Relaxed structures from a DFT study of interstitial O near the interface of Al2O3 on Al0.25Ga0.75N(0001)

They can include metastable forms and reference structures, such as a clean host or a free molecule. Learned potentials proposed many of the starting structures, and made any amorphous part.

A periodic cell (Al142Ga112H8N150O159, charge -2), relaxed in HSE06:
571
Lattice="11.037 11.47 0 -11.92 11.47 0 -0.3357 -0.4538 23.5157" pbc="T T T"
N 3.048 12.353 0.021
N -6.343 14.643 0.02
N 5.133 14.646 0.043
N 0.365 21.539 0.024
N 0.345 1.674 0.144
N 2.527 4.004 0.087
N -0.537 4.804 0.071
N -3.64 5.491 0.069
N 0.799 10.092 0.067
N 8.265 13.863 0.124
N 2.087 15.464 0.126
N -0.971 16.262 0.119
N -4.081 16.962 0.066
N 4.709 6.296 0.185
N -4.559 8.59 0.188
N 6.913 8.591 0.178
N -7.531 9.325 0.248
N -0.086 13.15 0.209
N -3.197 13.865 0.155
N 4.27 17.757 0.207
N 1.735 7.091 0.262
N -1.438 7.846 0.32
N 3.948 9.33 0.258
N -2.366 10.919 0.33
N 9.089 10.913 0.289
N -5.385 11.63 0.314
N 6.086 11.631 0.32
N 1.296 18.541 0.274
N -1.884 19.311 0.314
Ga -1.019 3.016 0.695
Ga -8.917 10.62 0.743
Al -6.751 12.925 0.715
Al 4.73 12.927 0.735
Ga -9.743 13.648 0.67
Ga 1.741 13.644 0.733
Ga -4.575 15.186 0.686
Ga 6.908 15.183 0.697
Ga -7.598 15.937 0.733
Ga -0.979 22.781 0.726
Ga 1.209 5.262 0.767
Ga -1.906 5.998 0.804
Ga -4.939 6.76 0.787
Al 3.482 7.571 0.845
Ga 2.564 10.621 0.767
Ga -0.524 11.336 0.815
Ga -1.446 14.473 0.757
Ga 3.88 15.93 0.774
Ga 0.78 16.719 0.811
Ga -2.353 17.469 0.808
Ga -5.388 18.233 0.776
Al 3.045 19.039 0.846
Ga -0.088 19.811 0.838
Ga 0.355 8.349 0.857
Ga -2.811 9.088 0.902
Ga 8.659 9.091 0.888
Al -5.814 9.833 0.861
Al 5.663 9.835 0.868
Al -3.64 12.185 0.885
Al 7.838 12.19 0.872
N -0.984 2.985 2.624
N -9.775 13.64 2.628
N -0.994 22.771 2.638
N 4.334 4.495 2.677
N 1.225 5.313 2.708
N -4.956 6.794 2.739
N 6.517 6.795 2.729
N 3.392 7.555 2.731
N -5.82 9.889 2.743
N -8.933 10.667 2.705
N 2.547 10.665 2.725
N 7.801 12.156 2.748
N -6.757 12.862 2.658
N 4.727 12.862 2.676
N 1.71 13.634 2.705
N -1.408 14.435 2.708
N -4.526 15.191 2.681
N 6.96 15.188 2.691
N 3.875 15.955 2.731
N 2.954 19.025 2.73
N -1.869 6.01 2.753
N 0.391 8.303 2.795
N -2.756 9.085 2.817
N 8.713 9.076 2.8
N 5.656 9.889 2.751
N -0.534 11.366 2.756
N -3.686 12.149 2.762
N 0.797 16.763 2.76
N -2.314 17.476 2.759
N -0.052 19.756 2.773
Ga 0.31 1.648 3.172
Ga 2.554 4.002 3.254
Ga -7.615 9.365 3.338
Al -5.43 11.653 3.339
Al 6.067 11.654 3.342
Al -8.496 12.411 3.305
Al 3.002 12.396 3.343
Ga -6.29 14.663 3.312
Ga 5.207 14.66 3.332
Ga -0.527 4.73 3.376
Ga -3.642 5.493 3.366
Ga 4.747 6.279 3.35
Al 1.675 7.029 3.386
Ga -1.411 7.795 3.391
Ga -4.528 8.574 3.41
Ga 6.948 8.573 3.406
Ga 3.864 9.358 3.354
Ga 0.806 10.107 3.406
Ga -2.321 10.884 3.397
Ga 9.157 10.881 3.372
Ga -0.079 13.163 3.359
Ga -3.192 13.943 3.356
Ga 8.321 13.946 3.383
Ga 2.11 15.44 3.35
Ga -0.975 16.213 3.382
Ga -4.097 16.969 3.356
Ga 4.312 17.75 3.356
Al 1.238 18.508 3.373
Ga -1.857 19.272 3.376
Ga 0.353 21.575 3.36
N 0.255 1.581 5.027
N 2.58 3.986 5.168
N -5.421 11.655 5.239
N 6.084 11.65 5.241
N -8.576 12.467 5.237
N -2.633 2.483 5.332
N -0.543 4.711 5.318
N -3.663 5.537 5.317
N -6.681 6.309 5.311
N 4.793 6.308 5.305
N 1.664 7.008 5.283
N -1.442 7.833 5.338
N -7.615 9.37 5.28
N 3.837 9.379 5.302
N 0.824 10.118 5.349
N -2.312 10.837 5.347
N 9.147 10.817 5.318
N 2.963 12.363 5.259
N -0.13 13.188 5.315
N -3.14 13.945 5.312
N -6.272 14.683 5.268
N 5.219 14.68 5.286
N 2.106 15.441 5.301
N -0.994 16.173 5.34
N -4.113 17.009 5.308
N 1.224 18.497 5.271
N -1.893 19.298 5.325
N 0.347 21.557 5.295
N -4.487 8.558 5.358
N 6.982 8.553 5.354
Al 1.939 2.255 5.61
Ga -0.102 -0.088 5.89
Ga -4.017 3.711 5.933
Ga 4.3 4.491 5.873
Ga -1.856 6.002 5.924
Al -4.94 6.797 5.915
Al 6.521 6.8 5.91
Ga -8.048 7.578 5.913
Ga 3.416 7.566 5.922
Ga 0.356 8.3 5.945
Al -2.739 9.077 5.935
Al 8.728 9.084 5.926
Ga -5.843 9.868 5.918
Ga 5.633 9.869 5.912
Al 2.551 10.624 5.928
Ga -8.947 10.66 5.928
Ga -3.647 12.15 5.922
Ga 7.866 12.173 5.923
Ga -6.78 12.916 5.907
Ga 4.742 12.898 5.904
Ga 1.657 13.658 5.948
Al -1.419 14.425 5.946
Ga -4.515 15.2 5.921
Ga 3.89 15.968 5.893
Ga 0.783 16.72 5.949
Ga -2.322 17.493 5.919
Ga -0.101 19.788 5.934
Al -0.765 2.928 6.046
Ga 1.234 5.165 5.994
Ga -0.531 11.381 5.962
O 0.948 2.881 6.885
N 4.255 4.489 7.821
N -4.948 6.807 7.803
N 6.532 6.811 7.797
N -2.724 9.104 7.83
N 8.762 9.121 7.821
N 2.568 10.607 7.829
N 3.813 15.968 7.833
N -0.032 0.018 7.854
N -4.089 3.708 7.888
N -1.87 6.027 7.87
N -8.044 7.613 7.864
N 3.43 7.623 7.879
N 0.348 8.326 7.897
N -5.886 9.872 7.866
N 5.58 9.871 7.859
N -8.891 10.59 7.872
N -0.492 11.426 7.919
N -3.615 12.179 7.878
N 7.82 12.175 7.887
N -6.717 12.898 7.853
N 4.709 12.915 7.856
N 1.614 13.702 7.926
N -1.421 14.383 7.857
N -4.489 15.173 7.873
N 0.804 16.706 7.926
N -2.304 17.491 7.86
N -0.091 19.811 7.883
N -1.149 2.947 7.972
N 1.253 5.265 7.979
Al 0.418 1.846 8.401
Ga -6.72 6.293 8.416
Ga 4.751 6.289 8.416
Ga -4.514 8.615 8.441
Ga 6.971 8.628 8.432
Ga 5.163 14.708 8.447
Al -2.803 2.447 8.518
Ga -0.591 4.713 8.531
Ga -3.637 5.518 8.474
Ga 1.673 7.056 8.54
Ga -1.419 7.793 8.509
Al -7.611 9.357 8.483
Al 3.857 9.372 8.472
Ga 0.811 10.096 8.538
Ga -10.678 10.152 8.534
Ga -2.274 10.888 8.494
Ga 9.231 10.939 8.482
Ga -5.387 11.656 8.509
Ga 6.054 11.654 8.5
Ga 2.952 12.391 8.51
Al -0.113 13.165 8.54
Al -3.173 13.927 8.457
Ga -6.314 14.7 8.453
Al 2.121 15.448 8.479
Ga -1.017 16.199 8.501
Ga -4.083 16.997 8.463
Ga 1.232 18.541 8.504
Ga -1.861 19.283 8.495
Al 2.562 3.967 8.557
Ga -8.41 12.314 8.637
N -9.681 13.639 8.724
N -6.707 6.268 10.338
N 4.789 6.295 10.34
N -3.135 13.952 10.339
N -2.758 2.456 10.407
N -3.674 5.54 10.431
N -4.536 8.699 10.378
N 6.947 8.708 10.369
N -7.607 9.374 10.376
N 3.852 9.412 10.372
N -2.243 10.886 10.441
N 9.222 10.89 10.43
N -6.31 14.743 10.396
N 5.146 14.741 10.389
N 2.202 15.457 10.393
N -4.101 17.015 10.414
N -1.855 19.237 10.445
N 0.251 1.679 10.547
N 2.685 4.106 10.503
N -0.618 4.713 10.514
N 1.683 7.049 10.525
N -1.419 7.769 10.461
N -10.624 10.06 10.506
N 0.854 10.056 10.507
N -5.4 11.665 10.473
N 6.004 11.67 10.462
N 2.923 12.366 10.484
N -0.137 13.163 10.495
N -1.044 16.178 10.474
N 1.248 18.503 10.479
N -8.402 12.242 10.625
Ga 2.134 2.191 10.732
Ga -4.092 3.724 10.944
Ga -4.51 15.196 10.917
Ga 0.787 16.681 10.889
Al -1.035 2.919 11.04
Al 4.399 4.587 11.027
Ga 1.221 5.208 10.959
Ga -4.975 6.871 10.963
Ga 6.514 6.881 10.95
Ga -7.981 7.58 10.973
Ga 3.493 7.59 10.98
Ga -2.728 9.114 10.991
Ga 8.759 9.127 10.983
Al -5.882 9.91 11.001
Al 5.593 9.905 10.984
Ga 4.683 12.981 11.028
Al -1.459 14.415 11.038
Al 3.934 16.03 10.993
Al 2.557 10.603 11.112
Ga 7.833 12.136 11.076
Ga -3.604 12.162 11.054
Ga -6.729 12.971 11.09
Ga 1.644 13.706 11.06
Ga -0.102 19.749 11.132
Ga -1.942 6.014 11.184
Ga 0.335 8.269 11.158
Al -8.905 10.552 11.166
Ga -11.972 11.341 11.178
Ga -0.491 11.295 11.179
Ga -2.38 17.495 11.162
H 7.817 12.062 12.617
H -3.532 12.22 12.594
O -4.898 7.372 12.728
O 6.607 7.355 12.721
O -6.175 9.919 12.741
O 5.332 9.896 12.728
O 0.71 16.469 12.724
O 1.059 4.955 12.793
O -7.62 7.473 12.782
O 3.874 7.469 12.788
O -2.422 8.994 12.822
O -4.551 14.865 12.761
O 6.893 14.867 12.786
O 4.282 16.232 12.762
O -7.136 16.254 12.789
O -2.845 20.437 12.813
O -1.08 2.964 12.89
O 2.598 10.798 12.913
O -7.086 13.492 12.899
O 4.305 13.498 12.855
O -1.499 14.46 12.869
O 1.927 2.36 13.01
O -2.496 6.152 13.023
O -8.919 10.696 12.962
O -0.233 10.743 12.993
O 1.445 13.905 12.991
O -2.911 17.595 13.004
O -0.207 19.356 13.043
O -0.696 22.206 12.996
O 0.22 7.894 13.067
Al -3.757 19.131 13.547
Al 0.589 3.392 13.603
Al -3.342 7.688 13.556
Al -6.193 14.881 13.649
Al 5.252 14.863 13.64
Al -6.181 8.305 13.698
Al 5.322 8.283 13.69
Al 0.085 15.031 13.662
Al -2.701 2.889 13.767
Al 3.985 6.035 13.824
Al 0.806 6.372 13.807
Al 4.175 10.726 13.829
Al -3.142 14.334 13.753
Al 3.542 17.509 13.807
Al 0.392 17.857 13.781
Al -0.911 9.216 13.936
Al -7.34 10.743 13.871
Al -1.339 20.69 13.925
Al -8.545 13.618 13.955
Al 2.893 13.634 13.984
Al -10.336 11.156 14.17
Al 1.146 11.165 14.195
O -3.209 12.768 14.631
O 8.254 12.778 14.625
O -0.807 16.864 14.615
O -0.413 5.58 14.742
O 2.393 6.17 14.675
O 1.958 17.64 14.662
Al -2.183 5.763 14.809
O -4.536 8.582 14.764
O 6.968 8.565 14.752
O -6.331 11.839 14.841
O 5.105 11.871 14.813
Al -2.59 17.192 14.788
O -6.384 6.781 14.919
O 5.108 6.785 14.922
O -7.246 9.299 14.886
O 4.241 9.302 14.867
O -7.752 15 14.858
O 3.708 15.002 14.855
O -1.982 7.669 15.019
O -8.753 12.13 14.979
O 2.658 12.17 15.003
O -2.345 19.08 14.995
O 0.458 0.813 15.067
O -2.448 4.001 15.072
O 0.756 9.672 15.141
O -1.989 10.216 15.112
O 9.479 10.207 15.108
O 0.006 12.288 15.067
O -5.2 14.388 15.102
O 6.247 14.394 15.109
O -2.872 15.439 15.06
O 0.294 21.129 15.129
Al 9.736 11.929 15.24
Al -1.742 11.931 15.266
O 0.741 3.383 15.375
Al -4.85 12.557 15.443
Al 6.607 12.566 15.429
O 0.391 14.835 15.4
O -4.396 17.323 15.541
O -3.977 5.866 15.561
Al -3.454 9.539 15.831
Al 8.013 9.547 15.828
Al 6.511 7.245 16.005
Al -4.987 7.257 16.011
Al -3.978 4.153 16.2
Al -4.4 15.614 16.195
Al -0.166 4.763 16.335
Al -0.573 16.215 16.33
Al 2.325 6.319 16.449
O -4.166 11.02 16.413
O 7.273 11.014 16.392
Al -7.378 12.218 16.355
Al 4.072 12.218 16.351
Al 1.905 17.81 16.432
Al 0.531 1.952 16.548
Al -7.463 9.023 16.571
Al 4.011 9.013 16.551
Al 0.114 13.409 16.56
Al -7.548 15.322 16.595
Al 3.917 15.326 16.597
O -8.981 8.094 16.742
O 2.49 8.083 16.737
O -1.174 1.282 16.772
Al 0.983 9.123 16.784
O -1.597 12.753 16.793
O -2.179 17.172 16.837
Al 0.536 20.586 16.769
O -1.776 5.727 16.89
Al -1.879 7.499 16.942
O 0.3 17.588 16.911
Al -2.289 18.95 16.907
O 0.761 6.049 17.031
O -3.527 8.207 17.017
O -5.747 12.803 17.047
O 5.705 12.795 17.033
O -3.941 19.658 16.985
O -8.089 13.726 17.14
O 3.377 13.732 17.139
O -6.187 7.936 17.231
O 5.302 7.945 17.221
O -5.973 15.882 17.245
O 3.296 5.11 17.298
O -0.674 8.772 17.311
O -7.517 10.658 17.306
O 3.943 10.652 17.29
O 5.486 15.884 17.251
O 2.832 16.581 17.297
O -1.12 20.242 17.306
O -0.233 3.412 17.557
O -0.646 14.883 17.558
O -2.997 3.699 17.683
O -3.415 15.173 17.677
Al -1.871 2.384 17.947
Al -4.734 11.75 17.932
Al 6.723 11.747 17.917
O -10.423 12.809 17.993
O 1.069 12.801 18.005
Al -2.299 13.854 17.963
O -9.917 9.81 18.353
O 1.572 9.812 18.367
Al -2.416 5.244 18.581
O 8.042 12.568 18.637
Al -2.837 16.718 18.566
O -3.423 12.578 18.661
Al -8.649 13.707 18.815
Al 2.818 13.704 18.814
O -1.756 7.167 18.913
Al 5.06 7.581 18.94
O -2.196 18.596 18.879
Al -6.416 7.582 18.953
Al -1.204 9.192 19.001
Al -1.65 20.668 18.983
O -5.568 10.703 19.087
O 5.897 10.696 19.071
Al -10.407 11.389 19.088
Al 1.078 11.387 19.107
Al -6.028 16.016 19.063
Al 5.438 16.016 19.067
O 2.104 3.592 19.211
Al 2.927 5.221 19.238
O -2.793 10.027 19.232
O 8.675 10.016 19.212
Al -7.389 10.572 19.208
Al 4.078 10.57 19.204
O -0.631 10.917 19.191
O 1.659 15.062 19.219
Al 2.484 16.686 19.249
O -1.082 22.387 19.179
Al 0.271 3.361 19.324
O 4.652 5.92 19.312
O -7.738 8.734 19.255
O 3.742 8.735 19.26
Al -0.165 14.837 19.34
O 4.201 17.392 19.316
O 1.707 6.575 19.401
O 1.248 18.032 19.367
O -0.932 2.058 19.479
O -0.852 4.847 19.515
Al 1.952 8.374 19.539
O -8.525 11.993 19.462
O 2.955 11.996 19.47
O -1.356 13.531 19.491
O -7.131 14.663 19.533
O 4.327 14.67 19.537
O -1.276 16.315 19.5
Al 1.507 19.838 19.512
O -3.964 5.129 19.586
Al -2.07 11.857 19.572
Al 9.397 11.858 19.553
O -4.386 16.587 19.581
Al -0.17 6.581 19.683
Al -4.369 9.598 19.726
Al 7.098 9.59 19.705
Al -0.621 18.042 19.69
O -4.991 8.012 19.815
O 6.492 7.998 19.795
O 0.138 8.44 19.966
O -0.316 19.898 19.952
O -10.338 11.117 21.001
O 1.141 11.13 21.024
O 0.539 3.525 21.199
O 3.049 5.03 21.163
O -7.493 10.526 21.178
O 3.983 10.534 21.189
O -5.204 13.476 21.216
O 6.25 13.466 21.202
O 0.102 15.001 21.223
O 2.597 16.504 21.181
O -9.423 8.585 21.329
O -2.631 11.996 21.298
O 8.825 11.992 21.27
O -0.658 6.298 21.449
O 2.055 8.603 21.356
O -8.522 13.666 21.41
O 2.954 13.668 21.433
Al -6.697 14.321 21.419
Al 4.769 14.322 21.426
O -6.13 16.149 21.416
O 5.341 16.144 21.424
O -2.564 3.762 21.46
Al -3.9 5.042 21.529
O -4.248 9.67 21.498
O 7.206 9.669 21.475
Al -8.74 11.838 21.529
O -2.987 15.235 21.48
Al -4.335 16.51 21.519
O -1.109 17.757 21.455
O -3.466 6.838 21.612
O -6.66 7.553 21.599
O 4.815 7.564 21.588
O -1.46 9.197 21.618
Al 0.476 9.52 21.633
Al 2.739 11.842 21.555
O -3.913 18.309 21.604
O -1.917 20.66 21.596
Al 0.036 20.976 21.604
Al 2.233 3.553 21.724
Al -0.899 4.473 21.673
Al -1.331 15.936 21.72
Al 4.464 5.815 21.835
Al -4.858 7.988 21.762
Al 6.613 7.987 21.751
Al -3.591 13.506 21.776
Al 7.865 13.503 21.753
Al 1.793 15.022 21.76
Al -7.809 8.92 21.898
Al 3.673 8.93 21.911
Al 4.02 17.279 21.856
Al -1.851 7.457 22.009
Al -2.736 10.391 22.026
Al 8.718 10.386 21.992
Al -2.302 18.926 22.005
H 0.004 1.209 22.641
H -0.427 12.672 22.705
H 1.37 6.678 22.76
H -5.688 11.154 22.806
H 5.775 11.156 22.811
H 0.934 18.105 22.771
N -8.763 11.893 23.504
